Calculations on wurtzite SiC (+2% equibiaxial strain in (11-20), other strain components zero) with GFN1-xTB (tight binding) yield a min. optical phonon freq. at Γ (imag. as negative) of 235.8 cm-1.
With DFT (r2SCAN), we obtain for ordered CdS0.5Te0.5 (P3m1, trigonal) a min. optical phonon freq. at Γ (imag. as negative) of 33.06 cm-1.
Calculations on RbK5S6 (Amm2, orthorhombic) (biaxial ε∥ = -1.5%, (100) plane) with DFT (PBE) yield a min. optical phonon freq. at Γ (imag. as negative) of 69.42 cm-1 and a mean clamped-ion dielectric constant of 3.076.
With MACE-MPA-0 (machine-learned potential), we obtain for CrMoC2 (P4/mmm) a min. optical phonon freq. at Γ (imag. as negative) of -280.4 cm-1.
With MACE-MPA-0+D3(BJ) (machine-learned potential), we obtain for Al3In2P2As3 (R3m, rhombohedral) (at 4 GPa) a min. optical phonon freq. at Γ (imag. as negative) of 38.74 cm-1.
With DFT (PBEsol), we obtain for ordered Hf0.5Zr0.5O2 (I-4m2, tetragonal) (under +4.5% shear between [110] and [001]) a min. optical phonon freq. at Γ (imag. as negative) of 125.5 cm-1, a mean clamped-ion dielectric constant of 4.337 and a n_avg (long-wavelength limit, mean over directions) of 2.083.
Calculations on ZnSiN2 (R3m, rhombohedral) (biaxial ε∥ = -0.8%, (0001) plane) with PBE+D3(BJ) yield a min. optical phonon freq. at Γ (imag. as negative) of 162.3 cm-1.
With PET-OMat-S (machine-learned potential), we obtain for WMoCo2 (Cmmm) a min. optical phonon freq. at Γ (imag. as negative) of 70.81 cm-1.
Calculations on Pb2HfTiO6 (Pmm2) (+1% biaxial strain in the (001) plane) with DFT (r2SCAN) yield a min. optical phonon freq. at Γ (imag. as negative) of -75.89 cm-1.
Calculations on NbTaLi2O6 (R-3, rhombohedral) with SevenNet-l3i5+D3(BJ) (machine-learned potential) yield a min. optical phonon freq. at Γ (imag. as negative) of -81.19 cm-1.
Calculations on rock-salt SnTe (Fm-3m, cubic) (biaxial ε∥ = +0.75%, (0001) plane) with DFT (PBEsol) yield a min. optical phonon freq. at Γ (imag. as negative) of 21.45 cm-1.
With PET-MAD-S 1.6+D3(BJ) (machine-learned potential), we obtain for ordered MoSe0.5Te1.5 (P3m1, trigonal) (uniaxial strain ∥ [11-20]: +2%) a min. optical phonon freq. at Γ (imag. as negative) of 19.80 cm-1.